Crystal & Symmetry & Case & Theory & Remark & Result \\
\hline
EuHgPb & P6_3mc & - & HSE06 & - & spin polarization near E_F 35.25 %; largest atomic spin magnetic moment 6.991 μ_B \\
Hf4FeSi & P4/mcc & (101) face, film thickness 4.1 Å & LDA & doubtful: it includes the strain energy of another functional's geometry & surface formation energy 2.37 J/m^2 \\
La6RhCo2 & P-31m & - & AM05 & doubtful: it includes the strain energy of another functional's geometry & E_form -0.10 eV/atom \\
CaSnS2 & P4/nmm & (100) face, film thickness 8.1 Å & HSE06 & - & theoretical band-gap energy 1.93 eV \\
Zr4RuRh & P4/mmm & (101) face, film thickness 15.6 Å & optB88-vdW & doubtful: it includes the strain energy of another functional's geometry & surface formation energy 2.09 J/m^2 \\
Ir3Zn7 & C2/m & (100) face, film thickness 20.0 Å & r2SCAN & - & electronic density of states near the Fermi level (within about 0.2 eV) 0.309 states/eV per atom \\
Zr4C2SO & C2/m & - & OFR2 & - & electronic density of states near the Fermi level (within about 0.4 eV) 0.305 states/eV per atom \\
AuCu4Sn3 & Pmm2 & substitutional Ag on the Au site (AgAu), on 1 of 4 sublattice sites & r2SCAN & - & a-axis lattice constant 4.210 Å; b 4.990 Å; unit cell dimension c 6.877 Å; avg. dopant–NN distance (6 neighbors) 2.691 Å; relative change in mean atomic volume 0.127 % \\